First-principles data

At the r2SCAN level, YBO3 (Pnma) shows a formation energy per atom of -3.32 eV atom⁻¹.
At the HSE06 level, 1T-VSeS (P3m1) shows a calculated minimum direct band gap of 0.93 eV.
At the PBE level, Sc$_2$TiNi$_9$ (R$\bar{3}$m) shows a net spin moment of 0.00 Bohr magnetons per atom.
According to PET-MAD, by classical dynamics at 300 K, K$_2$CO$_3$ (Pmmn) (temperature: 1200) has a linear expansion coefficient α at room temperature from uMLIP molecular dynamics of 32.3 10⁻⁶/K.
Experiment gives LiHSO4 (P21/c) a density of 2.123 g/cm³ (286 K). According to r²SCAN+rVV10, LiHSO$_4$ (P1) has a ρ$_{calc}$ of 2.47 g/cm^3, a decomposition energy ΔE$_d$ (compound minus competing phases) of 36 meV/atom and a cohesive energy of 4.26 eV atom⁻¹.
According to r2SCAN, Mn$_3$Rh$_4$Ge (I4/mmm) has a ρ$_{calc}$ of 9.73 g/cm^3, a decomposition energy ΔE$_d$ (compound minus competing phases) of -3 meV/atom, a cohesive energy of 4.96 eV atom⁻¹ and a D(E$_F$) of 0.52 per eV per atom.
According to DD-r²SCANH with spin-orbit coupling, LiSrAgTe2 (P2/m) has an offset of the lowest direct gap above the band gap computed with DD-r²SCANH of 0.00 eV.
According to r2SCAN, NbVO$_2$ (R$\bar{3}$m) (no spin) has a ρ$_{calc}$ of 6.53 g/cm^3, a cohesive energy of 6.37 eV atom⁻¹ and a D(E$_F$) of 0.53 per eV per atom.
According to r²SCAN+rVV10, MnSc2Se4 (Cmmm) has a formation energy per atom of -1.58 eV atom⁻¹.
According to r2SCAN, ThAl4C4 (I4/m) has a formation energy per atom of -0.34 eV atom⁻¹.
At the the learned potential PET-MAD (on structures that it relaxed and DFT didn't) level, Na$_5$La$_3$O$_7$ (I$\bar{4}$m2) (ion: Na, by: vacancy) shows an activation energy for Na vacancy hopping (machine-learned force field) of 0.71 eV and a 3D percolation barrier for sodium vacancy hopping, computed with a machine-learning force field (MLFF) of 1.40 eV.
At the r2SCAN level, KBF$_4$ (P4/n) shows an ε$_{elec}$ from r2SCAN of 1.85.